Simulation summary

Formula	Space group	System	Theory	Volume in RPBE [Å³ per atom]	Formation energy in RPBE [eV per atom]
triclinic Al3 Ca3 N5	P-1	compare: mixture	RPBE	13.85	-1.007